Simulation summary

Calculations on WMoNiAl in F-43m (on the lattice of TaMoNiAl) with PBEsol+DMFT yield a theoretical band gap of 0.00 eV.
With rVV10, we obtain for InGa3Te3S in P3m1 (+2% biaxial strain in the (0001) plane, other dimensions held) a lowest zone-center optical phonon frequency (negative if imaginary) of 15.57 cm^-1.
Calculations on Ti3AlC in Pm-3m with GGA-PBEsol yield a lowest zone-center optical phonon frequency (negative if imaginary) of 227.3 cm^-1.
With WC, we obtain for Y3AlAs4 in R3m a formation energy per atom of -0.79 eV atom⁻¹.
With PET-OMat-S (machine-learned potential), we obtain for In4AuSb5 in R3m a Hill-averaged shear modulus GH of 9.85 GPa, a polycrystalline Young's modulus (Hill) of 27.32 GPa, a single-crystal elastic constant C11 of 60.10 GPa, a single-crystal elastic constant C12 of 31.95 GPa, a single-crystal elastic constant C13 of 29.43 GPa and a single-crystal elastic constant C33 of 60.07 GPa.
Calculations on ZrSeTe in C2/m (ε_[100] = +1.6%, uniaxial) with r2SCAN+rVV10 yield a lowest zone-center optical phonon frequency (negative if imaginary) of 64.47 cm^-1.
With optB88-vdW, we obtain for NiSn4 in I4/mmm ((001) biaxial strain, ε = -2.4%) an average DOS within approximately ±0.2 eV of the Fermi level of 0.466 states/eV per atom and a mean biaxial stress (tension positive) of -3.901 GPa.
Calculations on Gd3As2Bi in P-3m1 with HISS yield an average DOS within approximately ±0.2 eV of the Fermi level of 0.105 states/eV per atom, an electron spin polarization in an energy window around EF of 33.22 % and a max. atomic spin moment ms of 7.065 Bohr magnetons.
With GGA-PBEsol, we obtain for CaAsN in P21/m (remark: without LO-TO splitting) a highest phonon wavenumber at q = 0 (without LO–TO splitting) of 742 cm^-1.
With LDA, we obtain for Pb3Hg2ZnS6 in P3m1 a volume of 27.2 A^3/atom.
Calculations on LiHfIrGe in F-43m (on the lattice of LiHfIrSn) with mTASK yield a theoretical minimum direct energy gap of 1.167 eV.
Calculations on HfCuSn in P63mc (+1% uniaxial strain along [1-100]) with GGA-PBEsol (remark: without LO-TO splitting) yield a highest phonon wavenumber at q = 0 (without LO–TO splitting) of 213 cm^-1.